First-principles data

HSE06 ΔSCF on r²SCAN+rVV10 geometries run on hydroxylated wurtzite ZnO(0001) surface with 5.6 OH per nm² in bridge sites, O atom (in ClHOSn; bonded to H and Sn, and to Zn of the surface; donating an H bond to O) of the adsorbed product of the step O-SnCl3* + H2O → O-SnCl2(OH)* + HCl (earlier: SnCl4 binds at O-H and loses Cl as HCl), at a coverage of 0.92/nm² (remark: not checked against measurements; the slab has an unscreened polarization field; the product may have lower forms) finished: XPS chemical shift of O 1s vs. O bonded to 2 H in H2O(g) = -5.51 eV